Simulation summary

When Fe6Mn2Co (space group R-3) is calculated with DFT-HSE06 (remark: doubtful), the ΔH_mix relative to Fe2Co (P-3m1) and Fe2Mn (P-3m1) is 7.582 meV atom⁻¹.